Computed values

Within r²SCAN+rVV10, the (100) face of lanthanum diantimonide (LaSb2) (I4/mmm) is found to have a surface formation energy of 0.63 J/m2.
Within HSE06, BrTeY (Pmmn) is found to have a calculated min. direct gap of 2.08 eV.